Computed values

formula  space group  system  theory  remark  result
hydroxylated (0001) slab of hexagonal La2O3 (OH coverage: 10.0 nm⁻²)  -  C atom (in C6H17HfN2O; bonded to 3 H and C; one of 2 alike) of the adsorbed product of the step O-Hf(NEtMe)3* + H2O → O-Hf(NEtMe)2(OH)* + HNEtMe (earlier: Hf(NEtMe)4 binds at O-H and loses NEtMe as HNEtMe), coverage 0.83 per nm²  r2SCAN ΔSCF on r2SCAN+rVV10 geometries  not checked against measurements; one of several forms of this termination; the surface is metastable, as it has a lower form; the product may have lower forms; a little less sure, as it converged slowly  C 1s BE shift referenced to C attached to 3 H and one C in TEMAHf vapor -1.42 eV; final-state part of the C 1s binding-energy shift vs. C bonded to 3 H and C in gas-phase Hf(NEtMe)4 -0.68 eV
gallium zinc oxide (amorphous, 1 Ga per 2 Zn)  -  mean spectrum of 56 random O atoms, defect-free, 1 eV broadening, energy scale calibrated to ZnO's measured peak  r2SCAN with half a core hole  such values missed their lab check; a learned potential made the glass  oxygen K-edge photoabsorption onset (defined by σ reaching 0.25 Mb) 532.37 eV; O K-edge XAS intensity-weighted average energy (IWAE, 528–548 eV) 539.03 eV; energy of the absorption maximum in the single-peaked O K-edge spectrum 536.9 eV
NbN  P-6m2  Os migration by the vacancy mechanism, on N's site, paired with a vacancy of N  RPBE on r2SCAN geometries  not checked against measurements; may not be converged with the cell's size  vacancy–solute binding energy, positive for attraction 1.81 eV
α-cristobalite SiO2(101) surface with 4.9 single silanol groups per nm²  -  band of the Si-O stretch of OH bonded to Hf and Si (one mode per cell) at the reacting site before the step O-HfBr3* + H2O → O-HfBr2(OH)* + HBr (earlier: HfBr4 binds at O-H and loses Br as HBr), 1.6 nm² cell  DFT (PBEsol)  not checked against measurements; less sure, as it couples to atoms that were held  IR intensity per cell with the field normal to the surface 35 km/mol
macedonite (lead(II) titanate)  -  Mn replacing Ti (MnTi), in the growth that favours it most, with chemical potentials relative to the elements of -2.02 eV for Mn and -5.74 eV for Ti  r2SCAN with HSE06 band edges  the defect may not keep this charge in a larger cell; not checked against measurements  ΔEf(q = +3) with the Fermi energy at the VBM 1.41 eV; ΔEf(q = +2) with the Fermi energy at the VBM 1.00 eV
bare GaN(10-10)  -  O atom (bonded to C) of intact adsorbed CO, coverage 1.01 per nm²  r2SCAN ΔSCF on r2SCAN+rVV10 geometries  not checked against measurements  chemical shift ΔEb of the oxygen 1s binding energy relative to oxygen bonded to carbon in CO vapour -6.74 eV; initial-state component of the O 1s binding energy shift with respect to O bound to C in gaseous CO -2.70 eV; electronic relaxation part of the oxygen 1s XPS shift, referenced to O attached to C in CO vapour -4.04 eV
reaction Sc(Me-amd)Cp2* → ScCp2* + Me-amd* on Al/Sc-terminated Al3Sc(111) precovered with 2.0 Me-amd per nm²  -  2.03 nm² cell, Me-amd: N,N'-dimethylacetamidinate  harmonic transition-state theory on RPBE//rev-vdW-DF2  may be too fast, as any rise to the separated fragments isn't counted  log10 γ (reaction probability per gas-phase collision with the surface, no blocking by the layer, 300 °C) -50.9
amorphous 2:1:3 indium-gallium-zinc oxide  -  In atom (bonded to 5 O; 2.81 Å from the defect) at interstitial H (charge +1; as a hydroxyl; nearest metals Zn at 2.6 Å, Ga at 2.8 Å, In at 2.8 Å, In at 2.8 Å and Ga at 2.9 Å)  DFT (r2SCAN)  not checked against measurements; a learned potential made the glass; includes a lasting rearrangement of the glass; without the cell's charged background, about 0.2 eV higher per unit of positive charge; with the core hole its sign may differ  initial-state In 1s core-level shift (CLS) from the mean In binding energy in the defect-free film -0.42 eV; initial-state chemical shift of the In 1s XPS binding energy from the same atom's defect-free value 0.08 eV
Si2Cl6 adsorbed on Ni/Si-terminated NiSi(111) precovered with 2.6 PF3 per nm²  -  1.16 nm² cell  r2SCAN+rVV10//rev-vdW-DF2  the same calculation in rev-vdW-DF2 missed its lab check on clean surfaces  adsorption energy E_ads (negative = bound) -0.53 eV; adsorption energy relative to that on the clean surface (positive = destabilized) 0.04 eV
amorphous Si3N4 terminated with 4.3 F atoms and 4.3 NH groups per nm²  -  etch step (*N)2SiF2 + ClF3(g) → (*N)SiF3 + *N(ClF2) (ClF3 breaking the Si-N back bond; once the site has reacted with 1 HF), at the Si that starts bonded to F at 1.58, F at 1.58, N at 1.72 and N at 1.74 Å, whose 1.72 Å bond breaks, 1.16 nm² cell  r2SCAN+rVV10  one patch of a glass that a learned potential made; one site of one small amorphous model; the surface is metastable, as it has a lower form  slab HOMO energy vs. vacuum before the reaction step -6.28 eV; slab LUMO energy vs. vacuum before the reaction step -2.10 eV; change in surface-normal dipole per cell at the TS vs. the pre-reaction surface (outward positive) -1.06 e Å; Hirshfeld (stockholder) charge of the reacting nitrogen atom in the activated complex -0.32 e
bare Rh(111)  -  ordered monolayer of the carboxylic acid C3H6O2 (R-COOH → RCOO* + ½ H2, R = ethyl), 4.02 molecules per nm², 1 per cell  optB88-vdW on rev-vdW-DF2 geometries  not checked against measurements  average reaction energy per adsorbate (uncoated surface and gas as reference, negative = favourable) -1.17 eV
single In atom adsorbed at the B step edge (triangular microfacet) of Au(111)  -  -  transition-state theory on PBEsol with r2SCAN+rVV10's prefactor  the same calculation in r2SCAN+rVV10 missed its lab check on barriers  Γ_edge per path for hops along the step foot at 25 °C 2.1e+08 s⁻¹; Γ_edge per path for hops along the step foot at 100 °C 1.2e+09 s⁻¹; Γ_edge per path for hops along the step foot at 250 °C 9.4e+09 s⁻¹; Γ_edge per path for hops along the step foot at 400 °C 2.9e+10 s⁻¹
elementary step TiCl4* → TiCl3* + Cl* on the Al termination of Al3Ti(110) at 17.9 nm⁻² Ti precoverage  -  1.4 nm² cell  r2SCAN+rVV10//rev-vdW-DF2  the same calculation in rev-vdW-DF2 missed its lab check on clean surfaces' barriers; the surface itself rearranges  saddle-point energy with respect to the gaseous reactant -7.11 eV; transition-state energy relative to that on the clean surface, both referenced to the gas phase -5.16 eV
amorphous In-Zn oxide (In:Zn = 2:1)  -  O atom (neighbours Zn at 1.99 Å (which has 4 O), In at 2.10 Å (5 O), In at 2.15 Å (5 O)), defect-free, quenched sample 1, 1 eV broadening, energy scale calibrated to ZnO's measured peak  LAK with a full core hole on r2SCAN geometries  not checked against measurements; a learned potential made the glass  cross section at the 1st of 4 maxima in the O K-edge NEXAFS spectrum 0.83 Mb; maximum cross-section σ_max of O K-edge absorption peak 2 of 4 0.77 Mb; absolute height of the 3rd of 4 oxygen K-edge absorption peaks 0.57 Mb; peak absorption cross section σ_peak at the oxygen K edge (4th peak out of 4) 0.39 Mb
amorphous In-Ga oxide (In:Ga = 1:5)  -  O atom (bonded to 3 Ga at 1.88 to 1.95 Å) (the lower in coupling of 2 such), defect-free, quenched sample 8  LAK on r2SCAN geometries  such values missed their lab check; a learned potential made the glass  ¹⁷O quadrupolar coupling constant C_Q 4.43 MHz
beta-Ga2O3  C2/m  C on O's site next to Ti on Ga's site, charge 0, spin 1/2, on the Ga site with 6 O at a mean 2.00 Å and the O site with 3 Ga at a mean 1.87 Å, about Cs symmetry, nucleus: O with 2 Ga at 1.85 to 2.00 Å and 1 Ti at 1.92 Å, 2.89 Å from the atom with the most spin, mean of 2 alike  hybrid DFT (HSE06)  this charge is never the stable one; the sign means little, as η is near 1  nuclear quadrupole coupling constant of ¹⁷O 3.70 MHz; asymmetry parameter η 0.99
the reaction Sc(MeCp)* → Sc(cyclo[C(CH2)CHCHCHCH])* + H* on Sc/Si-terminated ScSi(010) (axes c < a < b)  -  -  optB88-vdW//rev-vdW-DF2  this method puts whole depositions too far uphill  surface reaction energy ΔE, each adsorbate in its own cell -0.38 eV
biaxially strained (−3.0%) clean Si(001)-(2×1)  -  neutral Ga atom on Si's site, 2.22 nm² cell  rev-vdW-DF2//r2SCAN+rVV10  r2SCAN+rVV10 missed its lab check; may include the trapping of the dopant's carrier  segregation energy to the 6th atomic layer from the 9th (negative = energetically favored) -0.03 eV
Ge(GeH3)3-GeH3 + HF + H3O⁺ in water, Ge-Ge bond cleavage (cluster model of germanium)  -  3 further explicit waters, etchant at 1 mol/L, its parts already together, an alternative to the lowest path found, direct path with no adduct  r2SCAN-D4/SMD//B3LYP-D4  this method missed its lab check; ωB97M-V's barriers for Ge and SiGe are far above those from measured etch rates  largest free energy barrier at 25 °C measured from the reactants or any preceding minimum 178.1 kJ mol⁻¹
V_Ga + 2 H near the Al2SiO5/GaN(0001) interface  -  3.5 Å into the GaN from interface 1, the Ga face, (0001), of GaN against Al2SiO5  DFT (r2SCAN)  one site in one model; not checked against measurements  passivation energy gain relative to 2 free H atoms (positive = bound), for charge 0 both with and without the added atoms 9.46 eV; passivation energy gain relative to 2 free H atoms (positive = bound), for charge -1 both with and without the added atoms 9.67 eV; binding energy w.r.t. 2 gas-phase H atoms (positive when bound), Fermi level at the conduction band edge of GaN 8.27 eV
(Ge)(O)(Si)Si dangling-bond center, with the DB on the central Si, near the SiO2/Si0.5Ge0.5(001) interface (Si0.5Ge0.5 coherently strained to Si)  -  0.7 Å into the Si0.5Ge0.5 from interface 2, total charge 0, reaction: Si-H + HF → Si-F + H2  r2SCAN+rVV10 + transition-state theory with a kT/h prefactor  one path at one site in one model; the products have a lower arrangement; not checked against measurements  decadic logarithm of the ZPVE-corrected rate constant of the reverse reaction in s⁻¹ at 125 °C -7.7; decadic logarithm of the ZPVE-corrected rate constant of the reverse reaction in s⁻¹ at 400 °C 0.9
substitutional N on the O site near the interface of Al2O3 on GaN(0001)  -  2.7 Å into the amorphous Al2O3 from interface 1, the Ga face, (0001), of GaN against Al2O3, at a site bonded to 3 Al  hybrid DFT (HSE06)  one site in one model; this method missed its lab check  Fermi level position above the GaN VBM where the stable charge state changes between 0 and -1 1.48 eV; (0/-1) charge transition level below the CBM of GaN 1.73 eV; thermodynamic transition level ε(0/-1) relative to the valence band maximum of amorphous Al2O3 2.18 eV; energy from the 0/-1 transition level up to the amorphous Al2O3 CBM 3.25 eV
Si-O bond breaking by H3PO4 in the water-solvated Si(CH3)F2-OSiH3 cluster model of a low-permittivity organosilicate  -  3 further explicit waters, etchant at 1 mol/L, associative path  LC-ωPBE-D3(BJ)/SMD//B3LYP-D4  this method missed its lab check  Gibbs free energy of the reactant complex relative to the separated reactants at 25 °C 31.2 kJ mol⁻¹; activation free energy from the separated reactants to the first transition state (Si–O bond formation) at 25 °C 55.4 kJ mol⁻¹; relative free energy ΔG of the adduct IM1 at 25 °C (separated reactants taken as zero) 48.7 kJ mol⁻¹; ΔG of TS2 vs. separated reactants (H transfer, 25 °C) 64.8 kJ mol⁻¹; ΔG(IM2) relative to isolated reactants (adduct, T = 25 °C) 61.1 kJ mol⁻¹; ΔG of the product complex vs. separated reactants (25 °C) 36.2 kJ mol⁻¹
the gas-phase dissociative ionization e⁻ + Mo(CO)3(NH3) → Mo(CO)2(NH3) + CO⁺ + 2 e⁻  -  -  CCSD(T)//ωB97X-D3(BJ)  not checked against measurements; a ground state's spin is unsure  thermodynamic threshold energy at 0 K 16.51 eV
bare CoSi2(111) slab whose topmost trilayer is Si–Co–Si  -  surface Co atom (bonded to 7 Si, and to Hf of the adsorbate; 0.5 Å below the adsorbate-free surface's top heavy atom) beside intact adsorbed HfI4, coverage 0.91 per nm²  r2SCAN ΔSCF on r2SCAN+rVV10 geometries  its lab check passed, but had no case like this; at best metastable, as a reacted form is lower  XPS chemical shift of Co 2p3/2 from the substrate component 0.21 eV; initial-state component of the Co 2p3/2 binding energy shift with respect to the substrate line 0.38 eV; Co 2p3/2 core-level shift from the substrate line (final-state part only) -0.17 eV
Cl diffusion along the Σ9 (114)[1-10] symmetric tilt grain boundary in bcc Mo  -  -  DFT (r2SCAN)  this method missed its lab check  energy difference between substitutional Cl and the most stable state of Cl there 0.56 eV; energy of the Cl–vacancy complex on Mo sites above the most stable Cl configuration there 1.47 eV; energy difference between the Cl interstitial or interstitialcy and the most stable state of Cl there 0.00 eV
gaseous Nb(NtBu)(OH)3  -  name: (tert-butylimido)trihydroxoniobium  G0W0@ωB97X-D3(BJ)//ωB97X-D3(BJ)  not checked against measurements  BE of occupied level 13 (levels counted from the highest, degeneracies grouped) 17.8 eV; BE of occupied level 14 (levels counted from the highest, degeneracies grouped) 22.5 eV; BE of occupied level 15 (levels counted from the highest, degeneracies grouped) 22.6 eV; BE of occupied level 16 (levels counted from the highest, degeneracies grouped) 26.7 eV; BE of occupied level 17 (levels counted from the highest, degeneracies grouped) 30.0 eV
hydroxylated bixbyite In2O3(111), with 3.4 bridging OH per nm²  -  reaction O-H* + WF6 → O-WF5* + HF (first ligand exchange), 1.78 nm² cell  HSE06-D3(BJ)//r2SCAN+rVV10  r2SCAN+rVV10 missed its lab check on barriers; other bonds change too  activation barrier relative to the adsorbed state 0.75 eV; apparent activation energy (TS relative to the separated reactants) -1.45 eV; reverse activation energy from the adsorbed products 0.80 eV; ΔE‡_overall, largest rise from any state to a subsequent one, desorption step included 0.95 eV
theta-aluminum(III) oxide  C2/m  N–Hf complex (NO–HfAl), charge -1, spin 1/2, on the Al site with 6 O at a mean 1.93 Å and the O site with 4 Al at a mean 1.93 Å, about Cs symmetry, nucleus: O with 3 Al at 1.78 to 1.83 Å, 3.2 Å from the atom with the most spin  hybrid DFT (HSE06)  -  isotropic hyperfine interaction with the oxygen-17 nucleus -107 MHz; electron–nuclear dipolar coupling constant T for ¹⁷O (A∥ = A_iso + 2T) -9.71 MHz; nuclear quadrupole coupling constant of ¹⁷O 3.37 MHz; asymmetry parameter η 0.19; spin-up minus spin-down electron count in the atom's Voronoi cell 0.081 electrons; s-orbital spin population in the atom's PAW sphere 0.011 electrons
amorphous In-Ga oxide (In:Ga = 2:1)  -  Ga atom (neighbours O at 1.90, 1.97, 2.00, 2.00, 2.03 and 2.03 Å; nearest metal In at 2.87 Å), defect-free, quenched sample 3  HSE06 ΔSCF on r2SCAN geometries  not checked against measurements; a learned potential made the glass  Ga 2p core-level binding energy shift relative to the Ga average in the defect-free film -0.69 eV
layered hexagonal GaN doped with 25 cat% Nd, held flat  -  stress-free, one quasi-random Ga36Nd12N48 cell  DFT (PBEsol)  not checked against measurements  total energy relative to the wurtzite structure 333.9 meV per formula unit
Si2H6 decomposition (Si2H6* → 2 SiH3*) on Si-terminated NiSi2(111) predosed with 1.7 PF3 per nm²  -  1.15 nm² cell  RPBE//rev-vdW-DF2  not checked against measurements; an adsorbed state may be short-lived  surface reaction energy ΔE, each adsorbate in its own cell -1.08 eV